Computed values

Task: estimate the PBEsol result for the point defect Ta_{In}^0 (next to 6 In and 6 Ta) in InNbTaC (#187) (32-atom cell).
Answer: average DOS within approximately ±0.4 eV of the Fermi level 0.390 states/eV per atom

Task: estimate the PBEsol result for the point defect Cd_{Ti} (site 2 of 2) in titanium trialuminide (TiAl3) (#139) (25% Cd).
Answer: average DOS within approximately ±0.4 eV of the Fermi level 0.477 states/eV per atom

Task: estimate the r2SCAN result for Al6NbTi (#12).
Answer: average DOS within approximately ±0.4 eV of the Fermi level 0.308 states/eV per atom

Q: What does PBEsol give for Nb5Ta3Sc (#44)?
A: The average DOS within approximately ±0.4 eV of the Fermi level is 1.358 states/eV per atom and the mixing energy relative to ScNb8 and ScTa8 in the I4/mmm structure is 0.514 meV per atom.

Q: What does HSE06 give for the point defect V_{Ta}^0 (site 1 of 3) in CrTa5 (#65) (24-atom cell)?
A: The average DOS within approximately ±0.4 eV of the Fermi level is 0.910 states/eV per atom.

Task: estimate the PBEsol result for In substituting for Sn (next to 1 Bi and 5 Sb) in Sn5BiSb4 (Fmmm) (1 in 15).
Answer: average DOS within approximately ±0.4 eV of the Fermi level 0.505 states/eV per atom

Task: estimate the PBEsol result for Co8NbHf2Sc (#160).
Answer: average DOS within approximately ±0.4 eV of the Fermi level 1.291 states/eV per atom

Task: estimate the rVV10 result for the point defect Te_{Mo}^0 (site 2 of 3) in MnMo6Te6 (#12) (26-atom cell) (remark: not the ground state).
Answer: average DOS within approximately ±0.4 eV of the Fermi level 0.438 states/eV per atom, spin polarization around the Fermi energy -7.44 %, total magnetization of the cell 9.086 Bohr magnetons and maximum local spin moment 4.150 Bohr magnetons